DFT results

monoclinic BAl2N3 [Cc]
functional: r2SCAN
mean B-site bond distance (CN = 4): 1.631 Å

monoclinic GaB3As2BiSb [Cm]
functional: r2SCAN
mean B-site bond distance (CN = 4): 2.266 Å